At the rev-vdW-DF2 level, 5-layer AbACaCAcACaCAcA WSe2 (stacking listed bottom to top, anions in uppercase) (remark: not checked against measurements; sensitive to the choice of valence shells) shows an interlayer binding energy per interface of 22.95 meV Å⁻².

At the optB86b-vdW level, a 3-layer stack of MoSi2N4 in AbBcBbA CaAbAaC AcCbCcA stacking (stacking listed bottom to top, anions in uppercase) (remark: not checked against measurements; this method probably binds layers somewhat too strongly) shows an interlayer binding energy per interface of 28.12 meV Å⁻².

At the rev-vdW-DF2 level, single-layer GaS stacked on polar single-layer CuInP2S6 (√3×√3 supercell stacked on 1×1 with a 30° rotation, lattice mismatch taken up by the polar layer, whose dipole points towards the GaS on its side with Cu) (remark: not checked against measurements; this method probably binds layers somewhat too strongly) shows an interlayer BE of 17.24 meV Å⁻².

According to rev-vdW-DF2, a 5-layer stack of BN in Ab Ba Ac Ba Ab stacking (stacking listed bottom to top, anions in uppercase) (remark: not checked against measurements; this method probably binds layers somewhat too strongly) has an interlayer binding energy per interface of 21.26 meV Å⁻².

According to rev-vdW-DF2, a WS2–MoS2–WS2 trilayer slab with atomic planes in the sequence AbA BcB CaC from bottom to top (stacking notation starts at the bottom, capitals mark anions, common in-plane lattice imposed on the layers) (remark: not checked against measurements; this method probably binds layers somewhat too strongly) has an interlayer binding energy per interface of 22.58 meV Å⁻².

According to LDA, a bilayer of H-WSTe (S-W-Te from the bottom) sliding from AbA BcB to AbA CaC stacking (stacking listed bottom to top, anions in uppercase) (remark: not checked against measurements; rough, as the gap is nearly or fully closed; the LDA lacks long-range dispersion) has an interlayer binding energy (in AbA BcB stacking) of 14.93 meV/Å².

According to optB86b-vdW, a bilayer of WSiGeN4 (N-Si-N-W-N-Ge-N from the bottom) on WSiGeN4 (N-Ge-N-W-N-Si-N from the bottom) sliding from AbBcBbA BaAcAaB to AbBcBbA CbBaBbC stacking (stacking listed bottom to top, anions in uppercase) (remark: not checked against measurements; this method probably binds layers somewhat too strongly) has an interlayer binding energy (in AbBcBbA BaAcAaB stacking) of 30.75 meV/Å², a sliding barrier (out of AbBcBbA BaAcAaB stacking) of 49.45 meV per unit cell, a sliding barrier per area (out of AbBcBbA BaAcAaB stacking) of 6.528 meV/Å² and a sliding barrier (out of AbBcBbA CbBaBbC stacking) of 0.51 meV per unit cell.

According to rev-vdW-DF2, a 5-layer stack of H-MoTe2 in AbA BcB AbA BcB AbA stacking (stacking listed bottom to top, anions in uppercase) (remark: not checked against measurements; sensitive to the choice of valence shells) has an interlayer binding energy per interface of 22.83 meV Å⁻².

According to rev-vdW-DF2, a bilayer of GaSe-type GaInSe2 (Se-Ga-In-Se from the bottom) sliding from AbbA BccB to AbbA CaaC stacking (stacking listed bottom to top, anions in uppercase) (remark: not checked against measurements; sensitive to the choice of valence shells) has an interlayer binding energy (in AbbA BccB stacking) of 15.93 meV/Å², a sliding barrier (out of AbbA BccB stacking) of 18.95 meV per unit cell, a sliding barrier per area (out of AbbA BccB stacking) of 1.436 meV/Å², a sliding barrier (out of AbbA CaaC stacking) of 14.54 meV per unit cell and a peak interlayer shear stress (out of AbbA BccB stacking) of 312 MPa.

According to rev-vdW-DF2, an antiparallel bilayer of CdI2-type ZnI2 sliding from AbC AcB to AbC BaC stacking (stacking listed bottom to top, anions in uppercase) (remark: not checked against measurements; sensitive to the choice of valence shells) has an interlayer BE of 14.03 meV Å⁻², an activation energy for interlayer sliding of 15.51 meV per unit cell, an E_barrier/A for interlayer sliding of 1.097 meV Å⁻² and an interlayer shear strength of 238 MPa.

At the rev-vdW-DF2 level, single-layer PtS2 stacked on polar single-layer CuInP2S6 (commensurate √3×√3/1×1 stack, 30° relative rotation, matching strain applied to the polar layer, its dipole moment directed away from PtS2, which faces its copper-free side) (remark: not checked against measurements; this method probably binds layers somewhat too strongly) shows an interlayer BE of 18.11 meV Å⁻².

At the optB86b-vdW level, an antiparallel bilayer of H-WTe2 on PtS2 sliding from AbC AcA to AbC BaB stacking (stacking notation starts at the bottom, capitals mark anions, common in-plane lattice imposed on the layers) (remark: not checked against measurements; sensitive to the choice of valence shells) shows an interlayer binding energy (in AbC AcA stacking) of 25.76 meV/Å², a sliding barrier (out of AbC AcA stacking) of 38.11 meV per unit cell, a sliding barrier per area (out of AbC AcA stacking) of 3.521 meV/Å², a sliding barrier out of AbC BaB stacking of 13.99 meV per unit cell and a peak interlayer shear stress (out of AbC AcA stacking) of 800 MPa.

According to optB86b-vdW, a 6-layer stack of WS2 in AbA CaC BcB CaC AbA BcB stacking (sites lettered from the bottom, anions in capitals) (remark: not checked against measurements; this method probably binds layers somewhat too strongly) has an interlayer binding energy per interface of 25.13 meV Å⁻².

At the optB86b-vdW level, a stack of α-In2Se3-type Ga2Se3 (fourfold side up), α-In2Se3-type Ga2Se3 (fourfold side down) and α-In2Se3-type Ga2Se3 (fourfold side down) (bottom to top) in AcBbA BaAcB AbBcA stacking (stacking listed bottom to top, anions in uppercase) (remark: not checked against measurements; rough, as the gap is nearly or fully closed; sensitive to the choice of valence shells) shows an interlayer binding energy per interface of 19.33 meV Å⁻².

According to r2SCAN+rVV10, the ML SnSe2/ML Al2Se3 vdW heterostructure (Al2Se3 in the polar α-In2Se3 phase) (1×1/1×1 stack, matching strain applied to the polar layer, its 6-fold side facing SnSe2 and its polarization P pointing away) (remark: not checked against measurements) has an interlayer BE of 15.68 meV Å⁻², a vertical separation between the closest atomic planes of neighboring layers of 3.200 angstrom, an electrostatic potential offset of the upper vacuum from the lower vacuum of -1.945 V and a net electron transfer from the polar layer into SnSe2 of 1.88 ×10¹² cm⁻².

At the optB86b-vdW level, a bilayer of HfSSe (S-Hf-Se from the bottom) sliding from AbC AbC to AbC BcA stacking (stacking listed bottom to top, anions in uppercase) (remark: not checked against measurements; sensitive to the choice of valence shells) shows an Eb (AbC AbC) of 22.10 meV Å⁻², a barrier for layer sliding away from the AbC AbC registry of 29.81 meV per unit cell, a sliding barrier per unit area out of AbC AbC stacking of 2.557 meV Å⁻², a sliding barrier out of AbC BcA stacking of 3.41 meV per unit cell and an interlayer shear strength τs out of AbC AbC stacking of 478 MPa.

According to optB86b-vdW, a bilayer of BiTeI (Te-Bi-I from the bottom) on BiTeI (I-Bi-Te from the bottom) sliding from AcB CaB to AcB AbC stacking (stacking listed bottom to top, anions in uppercase) (remark: not checked against measurements; sensitive to the choice of valence shells) has an interlayer BE of 20.07 meV Å⁻², an activation energy for interlayer sliding of 30.52 meV per unit cell, an E_barrier/A for interlayer sliding of 1.871 meV Å⁻² and an interlayer shear strength of 383 MPa.

At the LDA level, a bilayer of α-In2Se3-type Al2Se3 (fourfold side down) on α-In2Se3-type Al2Se3 (fourfold side up) sliding from AcBbA BaAcB to AcBbA CbBaC stacking (stacking listed bottom to top, anions in uppercase) (remark: not checked against measurements; the LDA lacks long-range dispersion) shows an interlayer binding energy (in AcBbA CbBaC stacking) of 8.27 meV/Å².

According to rev-vdW-DF2, a stack of MoSe2, WSe2 and WSe2 (bottom to top) in AbA BaB CbC stacking (sites lettered from the bottom, anions in capitals, strained to a common lattice) (remark: not checked against measurements; sensitive to the choice of valence shells) has an interlayer binding energy per interface of 22.68 meV Å⁻².

According to rev-vdW-DF2, PtSSe over HfS2 (S, Pt and Se planes from the bottom up) under AbC AcB-to-AbC BaC sliding (stacking notation starts at the bottom, capitals mark anions, common in-plane lattice imposed on the layers) (remark: not checked against measurements; sensitive to the choice of valence shells) has an interlayer binding energy per unit area for the AbC AcB stacking of 18.94 meV Å⁻², a sliding barrier out of AbC AcB stacking of 19.86 meV per unit cell, a sliding barrier normalized by interface area, out of AbC AcB stacking of 1.747 meV Å⁻², a sliding barrier out of AbC BaC stacking of 11.96 meV per unit cell and a τ_max for interlayer sliding out of AbC AcB stacking of 382 MPa.

According to optB86b-vdW, a parallel bilayer of GaSe-type AlSe on GaSe sliding from AbbA BccB to AbbA CaaC stacking (stacking notation starts at the bottom, capitals mark anions, common in-plane lattice imposed on the layers) (remark: not checked against measurements; sensitive to the choice of valence shells) has an interlayer binding energy (in AbbA CaaC stacking) of 18.75 meV/Å², a sliding barrier (out of AbbA CaaC stacking) of 14.16 meV per unit cell, a sliding barrier per area (out of AbbA CaaC stacking) of 1.156 meV/Å², a sliding barrier (out of AbbA BccB stacking) of 13.67 meV per unit cell and a peak interlayer shear stress (out of AbbA CaaC stacking) of 267 MPa.

At the rev-vdW-DF2 level, ZrSSe over SnSe2 (Se, Zr and S planes from the bottom up) under AbC AcB-to-AbC BaC sliding (stacking notation starts at the bottom, capitals mark anions, common in-plane lattice imposed on the layers) (remark: not checked against measurements; sensitive to the choice of valence shells) shows an interlayer binding energy per unit area for the AbC BaC stacking of 18.74 meV Å⁻², a sliding barrier out of AbC BaC stacking of 20.28 meV per unit cell, a sliding barrier normalized by interface area, out of AbC BaC stacking of 1.646 meV Å⁻², a sliding barrier out of AbC AcB stacking of 8.58 meV per unit cell and a τ_max for interlayer sliding out of AbC BaC stacking of 353 MPa.

According to r2SCAN+rVV10, a 6-layer MoS2 film with stacking AbA BcB CaC BcB CaC AbA, lettered from the bottom (stacking listed bottom to top, anions in uppercase) (remark: not checked against measurements) has an interlayer binding energy per interface of 22.18 meV Å⁻².